Computed values

Q: What does r2SCAN+rVV10 give for C4H17N2O12P3Zn2 (space group No. 7)?
A: The nearest neighbours (H–O) is 1.01 Å, the nearest neighbours (N–H) is 1.03 Å, the nearest neighbours (H–C) is 1.09 Å, the nearest neighbours (P–O) is 1.50 Å and the nearest neighbours (Zn–O) is 1.90 Å.

Q: What does DFT (r2SCAN) give for Tl2BaRuF8 (space group No. 10)?
A: The nearest neighbours (Ru–F) is 1.87 Å, the nearest neighbours (Tl–F) is 2.62 Å and the nearest neighbours (Ba–F) is 2.63 Å.

Task: estimate the DFT (r2SCAN) result for Sc4NiPd2Zn (space group R-3m).
Answer: nearest neighbours (Sc–Ni) 2.73 Å, nearest neighbours (Sc–Pd) 2.79 Å and nearest neighbours (Sc–Zn) 2.87 Å

Task: estimate the r2SCAN+rVV10 result for Fr2PdP (space group No. 38).
Answer: nearest neighbours (Pd–P) 2.27 Å, nearest neighbours (Fr–Pd) 3.51 Å and nearest neighbours (Fr–P) 3.64 Å

Task: estimate the DFT (r2SCAN) result for La2Ru12Si7 (space group P-6).
Answer: nearest neighbours (Ru–Si) 2.27 Å and nearest neighbours (La–Si) 3.14 Å

Q: What does DFT (r2SCAN) give for Ag3Au2Zn8 (space group No. 166)?
A: The nearest neighbours (Au–Zn) is 2.48 Å, the nearest neighbours (Zn–Zn) is 2.48 Å, the nearest neighbours (Ag–Zn) is 2.64 Å and the nearest neighbours (Ag–Au) is 2.99 Å.

Q: What does DFT (r2SCAN) give for CaCe2PN5 (space group I4/mcm)?
A: The nearest neighbours (P–N) is 1.65 Å, the nearest neighbours (Ce–N) is 2.32 Å and the nearest neighbours (Ca–N) is 2.64 Å.

Task: estimate the r2SCAN+rVV10 result for La3ZrAs4 (space group No. 65).
Answer: nearest neighbours (Zr–As) 2.83 Å and nearest neighbours (La–As) 2.99 Å

Task: estimate the r2SCAN+rVV10 result for Rb2GeOTeSe (space group No. 12).
Answer: nearest neighbours (Ge–O) 1.85 Å, nearest neighbours (Ge–Se) 2.29 Å, nearest neighbours (Ge–Te) 2.52 Å, nearest neighbours (Rb–Se) 3.33 Å and nearest neighbours (Rb–O) 3.44 Å

Q: What does r2SCAN+rVV10 give for La5As4Br (space group No. 87)?
A: The nearest neighbours (La–As) is 2.98 Å and the nearest neighbours (La–Br) is 3.08 Å.

Task: estimate the DFT (r2SCAN) result for BaAg5Al7 (space group No. 44).
Answer: nearest neighbours (Al–Al) 2.65 Å, nearest neighbours (Ag–Al) 2.67 Å, nearest neighbours (Ag–Ag) 2.73 Å and nearest neighbours (Ba–Al) 3.34 Å

Q: What does DFT (r2SCAN) give for NiPd4Cu4 (space group No. 139)?
A: The nearest neighbours (Ni–Pd) is 2.51 Å and the nearest neighbours (Cu–Cu) is 2.55 Å.